[transition-state theory on rev-vdW-DF2//r²SCAN+rVV10 (no better than guessing on published processes)] bare Ru(0001) versus amorphous SiO2 with 4.1 OH per nm², initial uptake of (2,4-dimethylpentadienyl)(ethylcyclopentadienyl)ruthenium after the inhibitor butylphosphonic acid (100 Pa; a full layer wherever it stays), precursor at 10 Pa (remark: this method missed its lab check on sticking probabilities; first steps on ideal surfaces, not a film's selectivity; one patch of a glass that a learned potential made; the limits are for a further step that takes 1 s or no time; the slab has a lower form; this approach missed its lab check on selectivity; uptake on Ru(0001) may be too low; uptake on SiO2 is rough): log10 uptake-rate ratio, Ru(0001) over SiO2, at 250 °C (lower bound) = -54.1, log10(uptake rate on Ru(0001) / uptake rate on SiO2) at 250 °C, upper limit = -53.0
[DFT-r2SCAN] antipolar o-ZrO2 (Pbca) with Ti substituted at 6.25% of the cation sites, lattice-matched to the polar phase's (001) plane under -2% biaxial strain, own minimum-energy orientation, cation disorder from a single Zr30Ti2O64 SQS (remark: not checked against measurements): shortest lattice parameter of the pseudocubic cell = 4.951 Å, length of the middle pseudocubic axis = 5.182 Å, longest pseudocubic lattice constant = 5.251 Å
[rev-vdW-DF2] the reaction 1/2 TiSi2(s) + SiH2Cl2(g) → 2 Si(s) + 1/2 TiCl4(g) + H2(g) (remark: this method missed its lab check, putting depositions too far uphill): electronic energy of reaction = -0.24 eV, free energy change of the reaction at 200 °C, 1 bar of each gas = -0.46 eV, free energy change of the reaction at 300 °C, 1 bar of each gas = -0.50 eV, free energy change of the reaction at 400 °C, 1 bar of each gas = -0.54 eV
[transition-state theory on HSE06-D3(BJ)//r²SCAN+rVV10 with a ωB97M-V cluster correction] Ge(111) with a monolayer of H (one on each outermost Ge atom), etch step (*Ge)3GeH + H2O(g) → (*Ge)3Ge(OH) + H2(g) (H2O replacing H), in-plane cell area of 1.25 nm² (remark: r2SCAN+rVV10 missed its lab check on barriers): log base 10 of the number of barrier crossings per second per open site from the gas at 25 °C and 1 Torr = -27.1, log base 10 of the number of barrier crossings per second per open site from the gas at 250 °C and 1 Torr = -14.3, log base 10 of the number of barrier crossings per second per open site from the gas at 600 °C and 1 Torr = -7.3, log10(k/s⁻¹) for barrier crossing from the adsorbed state at 25 °C = -20.6